Calculated properties

[VO(C6H5O2)(OH)2](aq), tetrahedral, singlet, ligand bound by 1 phenolic O, protonated at phenolic O; ligand, in any protonation state: catecholate; B3LYP-D4/C-PCM with no outer waters; bond length from V to the ligand's phenolic O: 1.778 Å; bond length from V to oxo: 1.575 Å; bond length from V to hydroxide: 1.777 Å